{"compound": "Y2Fe5Ni3B2", "space_group": "P6mm", "method": "r²SCAN", "net spin moment [Bohr magnetons per atom]": 0.0}
{"compound": "pyrochlore Sm2Pt2O7", "method": "r²SCAN", "maximum directional lattice thermal conductivity at room temperature from the Boltzmann transport equation with r2SCAN [W/(m K)]": 16.30}
{"compound": "beta-Ga2O3", "method": "r2SCAN with independent particles and HSE06's gap, at long wavelengths", "independent-particle birefringence Δn in the long-wavelength limit": 0.024, "static refractive index in the independent-particle approximation": 1.86, "measured": "refractive index = 1.89 (β)"}
{"compound": "CeZr2Pb", "space_group": "Cmcm, no. 63", "method": "r²SCAN", "density ρ [g/cc]": 7.87, "energy above the convex hull of competing phases [meV per atom]": -6, "cohesive energy per atom [eV per atom]": 4.93, "total density of states (TDOS) at EF [per eV per atom]": 0.77}
{"compound": "TiNb4Mo3 (112) surface", "space_group": "Pmmm, no. 47", "method": "r²SCAN", "WF [eV]": 4.5}
{"compound": "ThCo2Ge2", "space_group": "I4/mmm, no. 139", "method": "r²SCAN", "formation energy from the elements [eV per atom]": -0.6}
{"compound": "Nd2Zn2Ga3", "space_group": "Cmcm, no. 63", "system": "spin-orbit: if heavy", "method": "isotropic Eliashberg theory in r2SCAN", "superconducting transition temperature from isotropic Eliashberg theory [K]": 1.6}
{"compound": "BaCu", "space_group": "P63/mmc, no. 194", "method": "r2SCAN+rVV10", "net spin moment [Bohr magnetons per atom]": 0.0}
{"compound": "Ac5GaTe4", "space_group": "I4/m, no. 87", "method": "r2SCAN+rVV10", "ratio of the second-largest to the largest principal plasma energy": 0.86, "solar-weighted absorptance of a planar surface [%]": 63, "visible light transmission (VLT) at 10 nm film thickness [%]": 57, "plasmonic figure of merit −ε′/ε″ at 633 nm": 0.00, "reflectance (633 nm) [%]": 25, "reflectance difference between polarizations at 633 nm [points]": 1}
{"compound": "Nb3AuZn", "space_group": "I4mm, no. 107", "system": "spin-orbit: if heavy", "method": "Eliashberg theory (on r2SCAN's linear response, with PBEsol's spin-orbit correction)", "ξ_clean (r²SCAN, incl. spin-orbit coupling correction, if any) [nm]": 561, "λep⟨(ħω)²⟩ in r²SCAN, including any correction for spin–orbit coupling [meV²]": 162}
{"compound": "Zr2Cd", "space_group": "I4/mmm, no. 139", "method": "r2SCAN, for the best-conducting or the mean polarisation", "remark": "above a zero of ε1 at 1.16 eV that is too damped to count", "energy of the first plasmon for the polarisation of highest conductivity or averaged over polarisations [eV]": 13.39}
{"compound": "Ta3WB4", "space_group": "Amm2, no. 38", "method": "r²SCAN", "bulk elastic modulus [GPa]": 315}
{"compound": "Cu4MnTe4 (111) surface", "space_group": "I-42m, no. 121", "method": "r²SCAN", "surface energy σ [J/m2]": 0.4}
{"compound": "TiSe5", "space_group": "Cmcm, no. 63", "method": "Meep, on r2SCAN", "wire-grid PER at 365 nm [dB]": 28.6, "transmission of the wire grid at 365 nm [%]": 65}
{"compound": "CaCo2Ge2 (001) surface", "space_group": "I4/mmm, no. 139", "method": "r²SCAN", "surface energy σ [J/m2]": 1.2}
{"compound": "Ca4Ni2RuC5", "space_group": "C2/m, no. 12", "method": "r²SCAN", "density ρ [g/cc]": 3.78, "energy above the convex hull of competing phases [meV per atom]": 40, "cohesive energy per atom [eV per atom]": 5.37, "total density of states (TDOS) at EF [per eV per atom]": 0.39}